DFT results

Au4MnCu (P2/m) by r2SCAN+rVV10 (remark: doubtful: the cell and its end members may not have kept one structure) -> energy of mixing from Au2Cu and Au2Mn in the I4/mmm structure 24.42 meV/atom